Crystal	Symmetry	Case	Functional	Remark	Result
PdAuSn6Sb2	C2	-	GGA-PBEsol	-	shear modulus (Hill average) 20.91 GPa; Young's modulus (Hill average) 56.78 GPa; Poisson's ratio (Hill average) 0.358; longitudinal speed of sound in a polycrystal 3.312 km/s; transverse speed of sound in a polycrystal 1.558 km/s; elastic Debye temperature 180.3 K
LuAlLa6O2	Pmma	-	MACE-MPA-0 (machine-learned potential)	-	volume 26.5 Å³ per atom
(100) Ti4Co surface	I4/m	film thickness 10.5 Å	HISS	-	calculated band gap 0.00 eV
Ag6SnSb	P4/mmm	cadmium dopant on a tin site (Cd_Sn), 1 in every 4 substituted	HSE	doubtful	substitution energy -0.07 eV